{"compound": "V2AuAl", "space_group": "I4/mmm", "method": "r2SCAN+SOC", "magnetic anisotropy energy density [MJ/m³]": 0.27, "magnetocrystalline anisotropy energy [meV per magnetic atom]": 0.050}
{"compound": "HfCr4Al", "space_group": "F-43m, No. 216", "method": "r2SCAN+SOC", "magnetic anisotropy energy density [MJ/m³]": 0.53, "magnetocrystalline anisotropy energy [meV per magnetic atom]": 0.076}
{"compound": "Nb3Fe8Ga", "space_group": "P3m1", "method": "r2SCAN+SOC", "magnetic anisotropy energy density [MJ/m³]": -0.013, "magnetocrystalline anisotropy energy [meV per magnetic atom]": -0.0017}
{"compound": "CrMnB", "space_group": "C2/c, No. 15", "method": "r2SCAN+SOC", "magnetic anisotropy energy density [MJ/m³]": 0.32, "magnetocrystalline anisotropy energy [meV per magnetic atom]": 0.028}